Calculated properties

formula & case & theory & remark & result \\
\hline
the gas-phase reaction Mg(dmap)2 + H2O → Mg(OH)(dmap) + Hdmap & dmap: 1-dimethylamino-2-propoxo & transition-state theory on CCSD(T)//PBE0-D3(BJ) & not checked against measurements; the saddle lies below the separated products; the reactants first form a complex; the barrier from the reactants' complex may be much higher & log10(k$_{obs}$/s⁻¹) under pseudo-first-order conditions, 100 Pa co-reactant, 200 °C 1.9; log10(k$_{obs}$/s⁻¹) under pseudo-first-order conditions, 100 Pa co-reactant, 300 °C 3.4; log10(k$_{obs}$/s⁻¹) under pseudo-first-order conditions, 100 Pa co-reactant, 400 °C 4.4 \\
gas-phase reaction RuF3 + NH3 → RuF2(NH2) + HF & - & transition-state theory on ωB97M-V//PBE0-D3(BJ) & not checked against measurements; the saddle lies below the separated products; unsure, as CCSD(T) disagrees; a ground state's spin is unsure; the reactants first form a complex; the products need a change of spin; the barrier from the reactants' complex may be much higher & log10(k$_{obs}$/s⁻¹) under pseudo-first-order conditions, 100 Pa co-reactant, 300 °C 6.2; log10(k$_{obs}$/s⁻¹) under pseudo-first-order conditions, 100 Pa co-reactant, 400 °C 5.6 \\